Calculated properties

## rhombohedral NaSb₂Sn₂ (R3̄m)
r²SCAN+rVV10 results
nearest-neighbour Sn–Sb distance: 2.88 Å
nearest-neighbour Na–Sb distance: 3.27 Å